DFT results

Task: estimate the r²SCAN+rVV10 result for free-standing rs-MgO(100) (bulk space group Fm-3m, thickness of 7 cation layers) (3×3 cell, bare, doped with 1 Ca for Mg per 79 Å² cell, dopants in the second cation layer) (remark: this method missed its lab check).
Answer: segregation energy from the film's middle (negative if favorable) -0.050 eV per Ca